Calculated properties

1. gas-phase reaction CH3CH(OH)CH2NCH2 → CH3CHOH + CH2NCH2: a collision-limit estimate on r2SCAN-D4//PBE0-D3(BJ) with Lindemann falloff (remark: not checked against measurements) log10 of the upper-bound first-order rate constant (s⁻¹) at 300 °C under 100 Pa of N2 -4.6
2. gas-phase reaction CH3CCC(CH3)O → CH3CCCO + CH3: a collision-limit estimate on ωB97M(2)//PBE0-D3(BJ) with Lindemann falloff (remark: not checked against measurements) log10 of the upper-bound first-order rate constant (s⁻¹) at 300 °C under 100 Pa of N2 -14.8